Task: estimate the DFT (LDA) result for a 2D slab of Sb2S3 (uniaxial strain of +2% in the sheet plane, transverse to the shortest primitive vector) (remark: doubtful: the k-points may have missed a band edge, or a crossing of bands).
Answer: directional harmonic mean hole mass ⟨1/mh*⟩⁻¹ 1.745 m_e

Q: What does rev-vdW-DF2 give for GeZnO2 in P4mm (remark: doubtful)?
A: The directional harmonic mean hole mass ⟨1/mh*⟩⁻¹ is 1.245 m_e.

Q: What does DFT-PBE give for RbKPb2I6 in P4/mmm?
A: The directional harmonic mean hole mass ⟨1/mh*⟩⁻¹ is 0.107 m_e.

Q: What does DFT (LDA) give for Cs2MnTe2 in Ibam (remark: doubtful)?
A: The directional harmonic mean hole mass ⟨1/mh*⟩⁻¹ is 1.496 m_e.

Q: What does r2SCAN+D3(BJ) give for MgZn7O8 in Pm?
A: The directional harmonic mean hole mass ⟨1/mh*⟩⁻¹ is 0.662 m_e.

Task: estimate the RPBE+D3 result for GaSbCl3I3 in P3.
Answer: directional harmonic mean hole mass ⟨1/mh*⟩⁻¹ 1.117 m_e

Task: estimate the DFT-PBE result for Cs2Cu2TiSe4 in P42/mcm (P = 1.5 GPa) (remark: doubtful).
Answer: directional harmonic mean hole mass ⟨1/mh*⟩⁻¹ 1.587 m_e

Q: What does DFT-PBE give for Cs2TlBiF6 in Fm-3m?
A: The directional harmonic mean hole mass ⟨1/mh*⟩⁻¹ is 0.335 m_e.

Task: estimate the DFT-PBE result for NaGaTe2 in I4/mcm (P = 1 GPa) (remark: doubtful: the gap is so narrow that the bands may be inverted).
Answer: directional harmonic mean hole mass ⟨1/mh*⟩⁻¹ 0.460 m_e

Task: estimate the DFT-PBEsol result for MgWO4 in I41/amd.
Answer: directional harmonic mean hole mass ⟨1/mh*⟩⁻¹ 3.159 m_e

Q: What does PBE+D3(BJ) give for Ga4SeS3 in P3m1 (under biaxial strain of +3.6% in the (0001) plane)?
A: The directional harmonic mean hole mass ⟨1/mh*⟩⁻¹ is 0.240 m_e and the average in-plane stress (tensile positive) is 3.938 GPa.

Task: estimate the DFT (LDA) result for MgZnCl4 in P-4m2 (remark: doubtful).
Answer: directional harmonic mean hole mass ⟨1/mh*⟩⁻¹ 1.601 m_e

Q: What does DFT (LDA) give for InGa3Se2S2 in P3m1?
A: The directional harmonic mean hole mass ⟨1/mh*⟩⁻¹ is 0.230 m_e.

Q: What does DFT-PBE give for AgFeHf2O6 in R3 (remark: doubtful)?
A: The directional harmonic mean hole mass ⟨1/mh*⟩⁻¹ is 2.642 m_e.

Q: What does PBE+D3(BJ) give for CdSnS2 in R3m?
A: The directional harmonic mean hole mass ⟨1/mh*⟩⁻¹ is 0.427 m_e, the modulus of rigidity (Hill average) is 9.79 GPa, the Young's modulus (Voigt–Reuss–Hill average) is 26.06 GPa, the second-order elastic constant C11 is 48.76 GPa and the second-order elastic constant C12 is 24.81 GPa.

Q: What does GLLB-SC give for TiSnS4 in P3m1?
A: The directional harmonic mean hole mass ⟨1/mh*⟩⁻¹ is 0.818 m_e.

Task: estimate the DFT-PBE result for KLiHI in P4mm (under biaxial strain of +3% in the (100) plane) (remark: doubtful).
Answer: directional harmonic mean hole mass ⟨1/mh*⟩⁻¹ 0.709 m_e

Task: estimate the DFT (LDA) result for KAgF2 in P-3m1 (remark: doubtful).
Answer: directional harmonic mean hole mass ⟨1/mh*⟩⁻¹ 5.309 m_e

Task: estimate the AM05 result for α-Li3N (under biaxial strain of -0.5% in the (0001) plane).
Answer: directional harmonic mean hole mass ⟨1/mh*⟩⁻¹ 1.367 m_e, strain-induced change in total energy 0.288 meV per atom and average in-plane stress (tensile positive) -0.827 GPa

Q: What does DFT-PBE give for LiNbS3 in C2/m?
A: The directional harmonic mean hole mass ⟨1/mh*⟩⁻¹ is 0.365 m_e.

Q: What does r2SCAN+rVV10 give for H4MnO2Br2 in C2/m (remark: not the ground state; doubtful)?
A: The directional harmonic mean hole mass ⟨1/mh*⟩⁻¹ is 1.567 m_e.

Task: estimate the DFT (LDA) result for Sc3InB2N6 in C2 (remark: doubtful).
Answer: directional harmonic mean hole mass ⟨1/mh*⟩⁻¹ 1.525 m_e

Q: What does AM05 give for HfGeO4 in R-3m?
A: The directional harmonic mean hole mass ⟨1/mh*⟩⁻¹ is 0.969 m_e.

Q: What does DFT-PBEsol give for B6N5P in Cm (ε_biax = +2% in the (010) plane, all other strains zero) (remark: doubtful)?
A: The directional harmonic mean hole mass ⟨1/mh*⟩⁻¹ is 0.310 m_e.